{"formula": "α-cristobalite SiO2(101) with a surface OCH3 density of 4.9 nm⁻²", "case": "etch step (*O)3Si(OCH3) + HF(g) + NH3(g) → (*O)2SiF(OCH3) + *OH + NH3(g) (HF breaking the Si-O back bond, with NH3 as the proton's relay), 1.63 nm² supercell", "xc": "r2SCAN+rVV10", "length of the newly formed Si–F bond in the product [Å]": 1.60, "length of the newly formed O–H bond in the product [Å]": 0.96}